Calculated properties

With r²SCAN, we obtain for Ga on Mg's site next to N on O's site in MgO (Fm-3m) (charge 0, atom: Mg with 1 N at 2.09 Å and 5 O at 2.10 to 2.14 Å, 2.1 Å from the defect) a Mg Bader charge q (ground state) of 1.67 e and a Δq_Bader(Mg) relative to the pristine bulk of 0.00 e. With r²SCAN, we obtain for the S_O–Mg_Ga pair in β-Ga2O3 (C2/m, no. 12) (charge +1, on the Ga site with 6 O at 1.94 to 2.07 Å and the O site with 3 Ga at 1.84 to 1.94 Å, atom: Mg with 5 O at 1.97 to 2.11 Å and 1 S at 2.68 Å, part of the defect) a Mg Bader charge q (ground state) of 1.68 e. With r²SCAN, we obtain for Mg migration by the vacancy mechanism in Nb4N3 (I4/mmm) (on Nb's site, paired with a vacancy of Nb) a q_Bader(Mg) at the transition state of 1.71 e, a μ(Mg) at the transition state of 0 Bohr magnetons, a transition-state relaxation volume of -2.8 Å^3 and a minimum Mg-N distance at the transition state of 2.11 angstrom. With r²SCAN, we obtain for interstitial Mg (Mg_i) diffusion in hafnium nitride (HfN) (Fm-3m, no. 225) a q_Bader(Mg) at the transition state of 1.57 e, a μ(Mg) at the transition state of 0 Bohr magnetons, a transition-state relaxation volume of 20.9 Å^3, a minimum Mg-N distance at the transition state of 1.86 angstrom and a minimum Mg-Hf distance at the transition state of 2.24 angstrom.